With B1WC, we obtain for trigonal HfSn<sub>2</sub>SSe<sub>5</sub> (P3m1) (uniaxial strain ε = -0.75% along [1-100]) a theoretical smallest direct gap of 1.810 eV.